- tetragonal W5Si3 (space group I4/mcm, #140), W5Si3 prototype, fully relaxed shear in the (110)[001] slip system: DFT (r2SCAN) separation of the tungsten–silicon neighbours most extended by the load when sheared to 0% strain 2.583 Å, separation of the tungsten–silicon neighbours most extended by the load when sheared to 1.4% strain 2.597 Å, separation of the tungsten–silicon neighbours most extended by the load when sheared to 3.5% strain 2.620 Å, separation of the tungsten–silicon neighbours most extended by the load when sheared to 7% strain 2.665 Å, separation of the tungsten–silicon neighbours most extended by the load when sheared to 10.5% strain 2.721 Å, separation of the tungsten–silicon neighbours most extended by the load when sheared to 14% strain 2.788 Å